Computed values

Calculations on the point defect Fe_Mn in tetragonal Sr2MnS2F2 (P-4m2, #115) (1 in every 4 substituted) with optB88-vdW yield a total spin magnetic moment of the cell of 1 μ_B and a largest on-site spin moment of 4.043 μ_B. With PBEsol, we obtain for tetragonal YScSi (I4/mmm, #139) a mean atomic volume of 22.1 Å³/atom. With PBEsol, we obtain for a (100)-oriented surface of monoclinic Cd3Zn3S4Se2 (C2, #5) (12.1 Å slab) an E_surf of 0.39 J/m². With HSE06, we obtain for rhombohedral ordered ZnS0.4Se0.2Te0.4 (R3m, #160) a calculated largest energy gap near the Fermi level of 1.343 eV and a calculated gap between the highest occupied and lowest unoccupied levels of 1.343 eV. Calculations on the point defect As_P (6-fold site) in rhombohedral KZn4P3 (R-3m, #166) (1 in every 12 substituted) with r2SCAN+D3(BJ)-ATM yield an energy of substitution of 0.05 eV. Calculations on a (111)-oriented surface of cubic Mg2Sc6N (Fm-3m, #225) (20.9 Å slab) with LDA yield a calculated E_gap of 0.00 eV. With HSE06, we obtain for a neutral P vacancy in Zr4GeP2 (P21/m) (28-atom cell) an electronic density of states near the Fermi level (within about 0.4 eV) of 0.413 states/eV per atom. Calculations on a (110)-oriented surface of tetragonal Ta8Ni (I4/mmm, #139) (20.2 Å slab) with optPBE-vdW yield an electronic density of states near the Fermi level (within about 0.2 eV) of 1.019 states/eV per atom. With SCAN, we obtain for the point defect Bi_Se (site 1 of 4) in trigonal W2CrSe4Te2 (P3m1, #156) (1 in every 16 substituted) (remark: doubtful: the moment doesn't fit the electron count, so bands are partly filled on this k-mesh) a total spin magnetic moment of the cell of 10.71 μ_B and a largest on-site spin moment of 3.138 μ_B. Calculations on the point defect Sb_As (site 2 of 2) in tetragonal Ca8As5S (I-4, #82) (1 in every 10 substituted) with r²SCAN yield a cell length a of 8.894 Å, a lattice parameter c of 8.990 Å, a mean distance between the dopant and its 8 nearest neighbours of 3.180 Å and a lattice volume change on a per-atom basis of 1.798 %. With PBEsol, we obtain for the point defect V_P× (site 4 of 4) in triclinic ordered Ga0.125Al0.875P0.5As0.5 (P1, #1) (32-atom simulation cell) (remark: doubtful) a total spin magnetic moment of the cell of 0.333 μ_B and a largest on-site spin moment of 0.037 μ_B. With r2SCAN+D3(BJ), we obtain for Ta2Nb2SeS11 (Pm) a median photon energy hν for optical transitions of 2.952 eV and a mixing enthalpy with respect to Pm Ta4SeS11 and Pm Nb4SeS11 of -0.998 meV per atom. With r²SCAN, we obtain for the point defect Bi_In (site 1 of 2) in bixbyite indium sesquioxide (1 in every 16 substituted) an energy of substitution of 1.98 eV. Calculations on rhombohedral Hf2NbCr2C5 (R3m, #160) with PBEsol yield an electronic density of states near the Fermi level (within about 0.4 eV) of 0.440 states/eV per atom, a DOS spin polarization near E_F of 25.58 % and a largest on-site spin moment of 1.228 μ_B. With rev-vdW-DF2, we obtain for a sheet of AgP2BiSe6 (R-3) (1 layer) a CBM effective mass of 0.19 m_e. With PBEsol, we obtain for a (100)-oriented surface of orthorhombic Pd2Au3In8 (Cmmm, #65) (9.2 Å slab) a vacuum work function of 4.15 eV.